| Formula | Symmetry | Case | Method | Result | experimental value |
|---|---|---|---|---|---|
| half-Heusler NbCoSb | F-43m, cubic | - | r2SCAN | rigidity modulus 59 GPa; elastic modulus (E) 157 GPa | - |
| orthorhombic CuPS | Pnma, orthorhombic | (100) slab | r2SCAN | γ_surf 0.47 J m⁻² | - |
| rhombohedral aluminium selenate | R-3, rhombohedral | - | r2SCAN | crystallographic density Dx 3.61 g/cc; energy relative to competing phases -23 meV per atom; crystal binding energy relative to isolated atoms 4.29 eV atom⁻¹ | density 3.56 g/cm³ (rhombohedral, powder) |
| Ca3ZrSi2O9 | P21/c | - | r2SCAN | magnetic moment per atom 0.00 μB/atom | - |
| trigonal Ti3NbIn2N2 | P3m1, trigonal | (10-12) slab | PBEsol | γ_surf 1.90 J m⁻² | - |
| rhombohedral Ba3Sr4O7 | R-3m, rhombohedral | - | r2SCAN | bulk modulus B 85 GPa | - |
| rhombohedral Hf2CN | R-3m, rhombohedral | - | the RPA on the bulk modulus (on r²SCAN's orbitals) | bulk modulus in the random-phase approximation 271 GPa | - |
| orthorhombic Ba2Sc2O5 | Ima2, orthorhombic | - | r²SCANh | computed energy band gap 3.99 eV | - |
| Ge3Te2Se | P-3m1 | (10-10) surface | r²SCAN+rVV10 | γ_surf 0.40 J m⁻² | - |
| orthorhombic Ti3SiN | Cmcm, orthorhombic | - | r2SCAN | rigidity modulus 119 GPa; elastic modulus (E) 295 GPa | - |
| TiTaRu2 | Fm-3m | (211) surface | r2SCAN | workfunction 3.96 eV | - |
| trigonal BaSiTeO6 | P312, trigonal | - | r²SCAN+rVV10 | mean atomic volume 13.8 Å^3/atom | - |
| rock-salt calcium monotelluride | - | (100) slab | r²SCAN+rVV10 | IP 4.87 eV | - |
| fcc Fe23B6 | - | - | PBEsol+DMFT at 600 K with a fixed double counting, paramagnetic | DMFT bandgap Eg in the PM phase 0.0 eV; largest DMFT instantaneous local moment m_inst along the spin quantisation axis 2.58 Bohr magnetons; largest long-lived local moment along one axis in paramagnetic DMFT 2.17 Bohr magnetons | - |
| SF6 | C2/m | (100) surface | r²SCAN+rVV10 | γ_surf 0.12 J m⁻² | - |
| orthorhombic MnCoB | Fmmm, orthorhombic | - | r2SCAN | bulk modulus B 201 GPa | - |